DFT results

- In1 Mn1 Ta2 (P4/mmm): AM05 polycrystalline longitudinal sound velocity 4.539 km/s, polycrystalline shear wave velocity 2.352 km/s, elastic Debye temperature θD 306.9 K